Formula & Space group & Case & Method & Remark & Mean atomic volume [A^3/atom] \\
\hline
Sn$_5$Pb$_4$Si$_3$ & P3m1 & (11-20) biaxial strain, ε = +1.5% & DFT-PBEsol & - & 33.2 \\
Ag$_2$HgSiSTe$_3$ & Cm & - & DFT-HSE06 & - & 29.8 \\
AgCuAl$_2$S$_4$ & I-42m & 20 GPa & DFT-PBEsol & - & 16.4 \\
ZrTa$_4$Mo & Amm2 & (010) biaxial strain, ε = +1.5% & DFT-r2SCAN & - & 18.5 \\
ScHfNi$_4$Si$_2$ & Amm2 & - & DFT-HSE06 & - & 13.4 \\
Mn$_5$Fe$_2$Co$_3$ & P4/mmm & (100) biaxial strain, ε = +2% & SevenNet-l3i5 (machine-learned potential) & - & 10.5 \\
FeGa$_2$Al$_6$ & P-62m & parallel spin configuration & DFT-r2SCAN & doubtful & 15.6 \\
Mo4SnSTe9 & Cm & - & rVV10 & - & 27.6 \\